Calculated properties

With r2SCAN meta-GGA, we obtain for DyPd₂P₂ (space group I4/mmm) a rigidity modulus of 58 GPa and an elastic modulus of 153 GPa.
Calculations on ordered Zr₀.₃₇₅Ti₀.₆₂₅N(01-12) surface (space group R-3m) with r2SCAN meta-GGA yield a surface energy σ of 1.47 J m-2.